Calculated properties

Crystal, Case, Functional, Remark, Magnetic moment within the H's atomic spheres (at 1.42 fs) [μB], Magnetic moment within the H's atomic spheres (at 2.96 fs) [μB], Magnetic moment within the H's atomic spheres (at 4.82 fs) [μB], Magnetic moment within the H's atomic spheres (at 7.19 fs) [μB], Magnetic moment within the H's atomic spheres (at 11.53 fs) [μB], Magnetic moment within the H's atomic spheres (at 18.55 fs) [μB]
"initially bare amorphous HfO2, then modified (added HF: 10.0 per nm²)", "recoil ejection of H from the surface, kick along the outward normal to the H atom, which has 1 H-F bond to the surface and lies 2.12 Å below the highest atom, 1.19 nm² cell at 0 K, one trajectory after a recoil of 7.709 eV", r²SCAN molecular dynamics, a learned potential made the glass, 0.00, 0.00, 0.00, 0.22, 0.32, 0.37